Simulation summary

CoNiZr2 in P21/m, (100) slab, film thickness 9.8 Å
functional: rVV10
E_vac − EF: 3.91 eV

Mn3Ga2Al2, (100) film, about 8 Å thick (on the ordered crystal's own axes), with In for the outermost Al
functional: HSE06 hybrid DFT
remark: doubtful
E_vac − EF: 4.46 eV

Ga4ScTa2, film, in (101) orientation,, thickness t ≈ 13 Å (ordered-cell indices), Al substitution at the outermost Ga sites
functional: r2SCAN meta-GGA
E_vac − EF: 4.63 eV

Heusler Cu2InY, (110) slab, film thickness 9.2 Å
functional: HISS
remark: doubtful: the cells may differ in a second way, such as a distortion that only some of them made, so their differences needn't come from the stated change
E_vac − EF: 3.95 eV

Ta2NbW2Mo4 in C2/m, (100) surface, 19.3 Å film
functional: DFT (PBEsol)
E_vac − EF: 4.33 eV

Au2Mg3Zn2 in Cmmm, (100) slab, film thickness 10.1 Å
functional: HSE06 hybrid DFT
E_vac − EF: 4.09 eV

NbO8TiW2 in Imm2, (010) slab, film thickness 6.9 Å
functional: r2SCAN meta-GGA
E_vac − EF: 5.34 eV

Cu4MnSe4 in I-42m, (001) surface, 16.7 Å film
functional: r2SCAN meta-GGA
E_vac − EF: 4.56 eV

TiTa6W5 in Immm, (001) surface, 13.6 Å film
functional: HSE06 hybrid DFT
E_vac − EF: 4.94 eV

Cu5GePt2 in Pbam, (100) slab, film thickness 13.1 Å
functional: HSE06 hybrid DFT
E_vac − EF: 4.57 eV

AgRu5Y6, film, in (001) orientation,, approx. thickness: 7 Å, orientation: {110} (parent cubic basis), substitution: Os for outermost Ru
functional: DFT (PBEsol)
E_vac − EF: 3.93 eV

NaCl-type PuSb, (001) slab, film thickness 12.3 Å
functional: HSE06 hybrid DFT
E_vac − EF: 4.27 eV

Ta2CS2, sheet
functional: rev-vdW-DF2
E_vac − EF: 5.54 eV

Mg3Ru in I4/mmm, (100) slab, film thickness 8.2 Å
functional: HSE06 hybrid DFT
E_vac − EF: 3.45 eV

Sc3Se2Te2 in C2/m, (001) slab, film thickness 13.6 Å
functional: HISS
E_vac − EF: 4.16 eV

AlGaP2 in R-3m, (0001) slab, film thickness 12.9 Å
functional: DFT-LDA
E_vac − EF: 4.56 eV